{"compound": "Ag1 Al1 Cu1", "space_group": "I4mm, tetragonal", "method": "DFT (r2SCAN)", "formation energy per atom [eV per atom]": -0.09}
{"compound": "ordered Cs1.5K0.5CdSn", "space_group": "Pm, monoclinic", "method": "DFT (r2SCAN)", "electron effective mass m_e* along the b direction [m_e]": 0.51, "electron effective mass at 11° from [10−1] [m_e]": 0.73, "electron effective mass at 7° from [101] [m_e]": 2.0}
{"compound": "Al1 Au1 Ca1", "space_group": "P2_1/m, monoclinic", "method": "DFT (r2SCAN)", "d_NN(Au–Al) [angstrom]": 2.62, "d_NN(Ca–Au) [angstrom]": 2.88}
{"compound": "GdFe2Si2", "space_group": "I4/mmm", "method": "DFT (r2SCAN)", "free-carrier plasma frequency [eV]": 4.00, "root-mean-square Fermi velocity [×10⁵ m/s]": 6.02, "resistivity–mean free path product (ρλ) [×10⁻¹⁶ Ω m²]": 20.7, "lowest plasma frequency ω_p [eV]": 3.51, "maximum plasma frequency [eV]": 4.84, "ρ × λ (best axis) [×10⁻¹⁶ Ω m²]": 16.0}
{"compound": "C4H12CuN10O8", "space_group": "P2_1/c, monoclinic", "method": "r2SCAN+rVV10", "computed E_g^dir [eV]": 1.47}
{"compound": "Mn2 Mo1 Pt9", "space_group": "P4/mmm, tetragonal", "method": "DFT (r2SCAN)", "computed energy gap [eV]": 0.00}
{"compound": "infinite-layer SrFeO2", "method": "r2SCAN+U", "electron density-of-states effective mass [m_e]": 0.43, "N_c at 300 K [per cm³]": 7.1e+18, "energy separation to the next conduction band of the same spin [eV]": 1.23, "hole effective mass m_p* [m_e]": 0.86, "hole DOS mass m_dh [m_e]": 5.7, "effective valence band density of states (300 K) [per cm³]": 3.4e+20}
{"compound": "Al2 Ni1 Ta6", "space_group": "P-62m, hexagonal", "method": "DFT (r2SCAN)", "free-carrier plasma frequency [eV]": 3.15, "root-mean-square Fermi velocity [×10⁵ m/s]": 3.46, "resistivity–mean free path product (ρλ) [×10⁻¹⁶ Ω m²]": 18.8, "lowest plasma frequency ω_p [eV]": 1.55, "maximum plasma frequency [eV]": 5.00, "ρ × λ (best axis) [×10⁻¹⁶ Ω m²]": 7.74}
{"compound": "In5 La4 Pd2", "space_group": "P2/m, monoclinic", "method": "DFT (r2SCAN)", "average atomic basin volume of lanthanum from Bader analysis [Å^3]": 24.0, "average atomic basin volume of palladium from Bader analysis [Å^3]": 24.7, "average atomic basin volume of indium from Bader analysis [Å^3]": 31.4}
{"compound": "K1 Nd3 Te8", "space_group": "P2_1/c, monoclinic", "method": "r2SCAN+rVV10", "average electron effective mass [m_e]": 0.48}
{"compound": "Br7 Ga1 Se1", "space_group": "Pc, monoclinic", "method": "r2SCAN+rVV10", "hole effective mass at 30° from [101] [m_e]": 2.3, "b-axis hole effective mass [m_e]": 9.4, "hole effective mass at 12° from [10−1] [m_e]": 11}
{"compound": "K2 O6 Pu1 Rb3", "space_group": "C2/m, monoclinic", "method": "r2SCAN+U", "m(Pu) [Bohr magnetons]": 1.31}
{"compound": "lutetium oxyhydroxide", "space_group": "P2_1/m, monoclinic", "method": "DFT (r2SCAN)", "per-atom electron population of the occupied Lu(5d) states": 1.2, "VBM-referenced center of mass of the occupied Lu 5d partial DOS [eV]": -2.77, "per-atom electron population of the occupied Lu(4f) states": 14, "VBM-referenced center of mass of the occupied Lu 4f partial DOS [eV]": -1.73, "per-atom electron population of the occupied O(2p) states": 5.0, "VBM-referenced center of mass of the occupied O 2p partial DOS [eV]": -2.56}
{"compound": "In2 S3 Te1 Zn1", "space_group": "P2/m, monoclinic", "method": "r2SCAN+rVV10 shifted to the HSE06 gap", "refractive index in the long-wavelength limit": 2.59, "high-frequency dielectric constant": 6.71, "index of refraction at 589 nm": 2.84, "birefringence Δn at long wavelengths": 0.074, "optical anisotropy Δn (589 nm)": 0.053, "threshold energy for direct absorption of 1 per micrometer [eV]": 1.92}
{"compound": "CuGeF6", "space_group": "P21/c", "method": "DFT (r2SCAN)", "effective mass of electrons in the [101] direction [m_e]": 5.8, "electron effective mass m_e* along the b direction [m_e]": 21, "electron m* at 23° relative to the a axis [m_e]": 26}
{"compound": "Cr2P5O16", "space_group": "P2/c", "method": "r2SCAN+U", "B/G": 1.06, "compressional wave velocity [km/s]": 6.11, "transverse speed of sound [km/s]": 3.95, "Debye sound velocity v_D [km/s]": 4.34, "characteristic Debye temperature Θ [K]": 543, "κ_L,min [W/m·K]": 1.4}
{"compound": "VRh6Ge", "space_group": "P4/mmm", "method": "DFT (r2SCAN)", "net spin moment [Bohr magnetons per atom]": 0.00}
{"compound": "Bi1 Ca3 P1", "space_group": "C2/c, monoclinic", "method": "r2SCAN+rVV10", "average electron effective mass [m_e]": 0.21}
{"compound": "Cu2GeF6", "space_group": "P42/mnm", "method": "DFT (r2SCAN)", "electric field gradient (EFG) V_zz at copper nuclei [×10²¹ V/m²]": 1.43, "asymmetry parameter of the electric field gradient at Cu": 0.28, "abs(C_Q) for Cu [MHz]": 7.59, "highest zero-field quadrupole resonance frequency of the Cu nuclei [MHz]": 3.84, "electric field gradient (EFG) V_zz at germanium nuclei [×10²¹ V/m²]": 0.46, "asymmetry parameter of the electric field gradient at Ge": 0.22}
{"compound": "Mg3 Pd2 Sr2", "space_group": "C2/m, monoclinic", "method": "DFT (r2SCAN)", "ratio of absorption cross-section to particle volume for a small sphere suspended in water at wavelengths of 400 to 700 nm [μm²/μm³]": 36, "ratio of absorption cross-section to particle volume for a small sphere suspended in water at wavelengths of 700 to 1350 nm [μm²/μm³]": 4.7}
{"compound": "C13H14Co", "space_group": "Pc, monoclinic", "method": "r2SCAN+rVV10", "second-order elastic constant C44 [GPa]": 8.3, "second-order elastic constant C55 [GPa]": 10.0, "second-order elastic constant C66 [GPa]": 6.3, "second-order elastic constant C15 [GPa]": 2.1, "second-order elastic constant C25 [GPa]": 4.9, "second-order elastic constant C35 [GPa]": -1.5}
{"compound": "Sr2Cu2Ag", "space_group": "Immm", "method": "DFT (r2SCAN)", "formation energy per atom [eV per atom]": -0.07}
{"compound": "Ag1 As2 Pu1 Zn1", "space_group": "P3m1, trigonal", "method": "DFT (r2SCAN)", "m(Pu) [Bohr magnetons]": 4.87}
{"compound": "C-type plutonium sesquioxide", "method": "DFT (r2SCAN)", "net spin moment [Bohr magnetons per atom]": 2.00}